Simulation summary

Task: estimate the OFR2 result for MgSc7Rh2Ag6 [I4mm] (remark: doubtful: it includes the strain energy of another functional's geometry).
Answer: mixing energy relative to Sc4RhAg3 and Mg4RhAg3 in the P4/mmm structure 5.198 meV/atom